Formula, Symmetry, System, Theory, Remark, Result
(10-11)-oriented Sr3Cr2MoO9 surface, "P-3m1, #164", "half a layer of SrO termination above CrO2, SrO and MoO2", r²SCAN+U, -, offset of occupied surface levels above the VB edge 0.87 eV; directionally averaged tensile surface stress -0.4 N/m
RbVO(PO4), "P212121, #19", "(010) surface plane, O termination above P, 2 O and O", r²SCAN+U, -, offset of occupied surface levels above the VB edge 0.47 eV; depth of empty surface states below the conduction band minimum 0.35 eV; directionally averaged tensile surface stress 0.0 N/m
(001)-oriented Zn(NO3)2·2H2O surface, "P21/c, #14", 2 O termination above N, r²SCAN+rVV10, -, offset of occupied surface levels above the VB edge 0.68 eV; directionally averaged tensile surface stress 0.3 N/m
(0001)-oriented LaAgTeS surface, "R-3m, #166", Ag termination above Te, r²SCAN+rVV10, -, offset of occupied surface levels above the VB edge 0.34 eV; directionally averaged tensile surface stress -1.0 N/m
(111)-oriented Mg2Al4Si5O18 surface, "Cccm, #66", half a layer of O termination above MgO, r2SCAN meta-GGA, -, offset of occupied surface levels above the VB edge 2.11 eV; depth of empty surface states below the conduction band minimum 1.14 eV; directionally averaged tensile surface stress 1.8 N/m
(010)-oriented Ge(TeO3)2 surface, "P21/c, #14", "O termination above O, TeO and Ge", r2SCAN meta-GGA, -, offset of occupied surface levels above the VB edge 0.51 eV; directionally averaged tensile surface stress 0.1 N/m
ludwigite-type Ni2FeO2(BO3), -, "(001) surface plane, half a layer of Ni3O4 termination above NiFe2O6B2", r²SCAN+U, -, offset of occupied surface levels above the VB edge 0.20 eV; directionally averaged tensile surface stress 0.4 N/m
FeGa2(PO4)3, C2, "(10-1) surface, ending in O over O and GaPO2", r²SCAN+U, -, offset of occupied surface levels above the VB edge 0.18 eV; depth of empty surface states below the conduction band minimum 0.69 eV; directionally averaged tensile surface stress 0.1 N/m
(210)-oriented rock salt SrO surface, "Fm-3m, #225", SrO termination above SrO, r2SCAN meta-GGA, -, offset of occupied surface levels above the VB edge 0.29 eV; depth of empty surface states below the conduction band minimum 0.71 eV; directionally averaged tensile surface stress 0.6 N/m
(20-1)-oriented Ba2MgB2S6 surface, "C2/m, #12", S termination above B, r2SCAN meta-GGA, -, offset of occupied surface levels above the VB edge 0.75 eV; directionally averaged tensile surface stress -0.7 N/m
HfO2, Pca21, "(110) surface, ending in 2 O over O", r2SCAN meta-GGA, -, offset of occupied surface levels above the VB edge 0.49 eV; depth of empty surface states below the conduction band minimum 0.10 eV; directionally averaged tensile surface stress -0.7 N/m
(101)-oriented alpha-cristobalite GeO2 surface, "P41212, #92", O termination above O and Ge, r2SCAN meta-GGA, -, offset of occupied surface levels above the VB edge 0.69 eV; depth of empty surface states below the conduction band minimum 0.27 eV; directionally averaged tensile surface stress 0.5 N/m
(111)-oriented Ba2CaPd3O6 surface, "Fmmm, #69", O termination above CaPdO, r2SCAN meta-GGA, -, offset of occupied surface levels above the VB edge 0.56 eV; directionally averaged tensile surface stress 0.9 N/m
(100)-oriented Ba2SeO5 surface, "I4mm, #107", 2 O termination above Ba2SeO, r2SCAN meta-GGA, -, offset of occupied surface levels above the VB edge 0.26 eV; directionally averaged tensile surface stress 0.3 N/m
BaGd2PdO5, P4/mbm, "(100) surface, ending in Gd over 2 O", r2SCAN meta-GGA, -, offset of occupied surface levels above the VB edge 0.16 eV; directionally averaged tensile surface stress 0.4 N/m
(100)-oriented CaGa2O4 surface, "Pna21, #33", O (out of 3 O) termination above 2 O (out of 3 O) and CaO, r2SCAN meta-GGA, -, offset of occupied surface levels above the VB edge 0.64 eV; directionally averaged tensile surface stress 0.5 N/m
(100)-oriented MnV2O6 surface, "C2/c, #15", "O termination above O, V and O", r²SCAN+U, -, offset of occupied surface levels above the VB edge 0.64 eV; directionally averaged tensile surface stress -0.1 N/m
CaCO3, P-1, "(001) surface, ending in O over O and CaC", r2SCAN meta-GGA, -, offset of occupied surface levels above the VB edge 0.27 eV; directionally averaged tensile surface stress 1.3 N/m
barium fluorapatite (Ba5(PO4)3F), -, "(0001) surface plane, half a layer of Ba termination above 3 O", r2SCAN meta-GGA, -, offset of occupied surface levels above the VB edge 0.17 eV; directionally averaged tensile surface stress 0.3 N/m
Pr6N3S4Br, Pnma, "(102) surface, ending in S over 2 Pr", r2SCAN meta-GGA, 4f levels left out, offset of occupied surface levels above the VB edge 0.65 eV; depth of empty surface states below the conduction band minimum 0.68 eV; directionally averaged tensile surface stress 0.6 N/m
LuAlO3, Pnma, "(001) surface, ending in 2 O over O", r2SCAN meta-GGA, -, offset of occupied surface levels above the VB edge 0.50 eV; depth of empty surface states below the conduction band minimum 2.21 eV; directionally averaged tensile surface stress 2.8 N/m
CaGaO(BO3), "Ccc2, #37", "(010) surface plane, O termination above Ca", r2SCAN meta-GGA, -, offset of occupied surface levels above the VB edge 0.11 eV; directionally averaged tensile surface stress 0.0 N/m
takedaite (Ca3(BO3)2), -, "(0001) surface plane, BO3 termination above 3 Ca", r2SCAN meta-GGA, -, offset of occupied surface levels above the VB edge 0.21 eV; depth of empty surface states below the conduction band minimum 0.72 eV; directionally averaged tensile surface stress -0.2 N/m
Na3Mn2SbO6, C2/m, "(10-1) surface, ending in O over Na3Mn2SbO4", r²SCAN+U, -, offset of occupied surface levels above the VB edge 0.31 eV; depth of empty surface states below the conduction band minimum 0.36 eV; directionally averaged tensile surface stress 1.6 N/m